crystal & space group & theory & result \\
\hline
Li$_{2}$InTe$_{2}$ & P-3m1, trigonal & r²SCAN & calculated energy band gap 0.0 eV \\
KGaO2 & R-3m & r2SCAN+rVV10 & calculated energy band gap 4.1 eV \\
iridium sesquioxide & R-3c, rhombohedral & r²SCAN & mass density 13.06 g cm⁻³; energy relative to competing phases 375 meV per atom; cohesive energy per atom 5.03 eV atom⁻¹ \\
CsLaCu2OI4 & P2/m & GGA-PBEsol & net magnetization 0.0 Bohr magnetons per atom \\
Ir5Si4 & P21/m & r²SCAN & volume per atom 14 Å³/atom \\
Ca$_{23}$HgSb$_{8}$(BO$_{3}$)$_{8}$ & P3, trigonal & r2SCANh & calculated band gap including spin-orbit coupling 1.11 eV; mass density 3.63 g cm⁻³; energy relative to competing phases 13 meV per atom \\
Mg2HgCdS4 & I-42m & r²SCAN & calculated energy band gap 2.0 eV \\
CaHf8Zr12Nb6N27 & Fm-3m & GGA-PBEsol & calculated energy band gap 0.0 eV \\